- BiSb$_3$S$_3$Te$_3$ [Cm, #8], neutral tellurium vacancy (VTe) (next to 3 Sb), 30 atoms per supercell: PBE+D3(BJ) calculated gap between filled and empty levels 0.183 eV
- SnGe3Si8 [P1]: PBE calculated gap between filled and empty levels 0.195 eV
- naumannite (silver(I) selenide), arsenic substituting for selenium (AsSe), on 1 of 8 sublattice sites: LAK calculated gap between filled and empty levels 0.000 eV
- B$_2$AlP$_2$Sb [P3m1, #156], silicon substituting for antimony (SiSb), on 1 of 4 sublattice sites: PBE+D3(BJ) calculated gap between filled and empty levels 0.000 eV
- Sn$_3$S$_2$Se$_4$ [P3m1, #156], antimony substituting for selenium (SbSe) (site 4 of 4), on 1 of 16 sublattice sites: PBE+D3(BJ) calculated gap between filled and empty levels 0.000 eV
- carbon [Fmmm, #69], neutral vacancy (VC), 24 atoms per supercell: r2SCAN+rVV10 calculated gap between filled and empty levels 0.000 eV
- ferroselite (iron diselenide), antimony substituting for selenium (SbSe), on 1 of 16 sublattice sites: PBEsol (remark: doubtful: the moment doesn't fit the electron count, so bands are partly filled on this k-mesh) calculated gap between filled and empty levels 0.000 eV
- titanium trisulfide [P2$_1$/m, #11], neutral sulfur vacancy (VS) (site 3 of 3), 32-atom supercell at -1% (001) epitaxial strain: PBE+D3(BJ) calculated gap between filled and empty levels 0.059 eV
- SnSi$_3$ [Pmn2$_1$, #31], neutral tin vacancy (VSn), 32 atoms per supercell: PBEsol0 calculated gap between filled and empty levels 0.000 eV
- yttrium orthoaluminate [R32, #155], titanium substituting for yttrium (TiY), 25% Ti substitution: HSE06 calculated gap between filled and empty levels 2.841 eV, net spin moment of the cell 1 μB, largest spin moment on one atom 0.857 μB
- germanium(IV) nitride [I-43d, #220], neutral nitrogen interstitial (N$_{\mathrm{i}}$), 28 atoms per supercell: mBJ calculated gap between filled and empty levels 1.562 eV
- W2MoSi6 [C222], neutral H interstitial, 36-atom cell: LDA calculated gap between filled and empty levels 0.000 eV